Simulation summary

compound  symmetry  method  result
BSbO4  I4_1/amd, No. 141  PBEsol  volume per atom 9 A^3/atom
Sn3PbSe4  Pm-3m  PBEsol  bulk modulus K 57 GPa